DFT results

Task: estimate the SCAN0 result for ordered Mg₀.₅Zn₀.₂₅Hg₀.₂₅SiAs₂ in Pm, monoclinic.
Answer: computed band gap 0.49 eV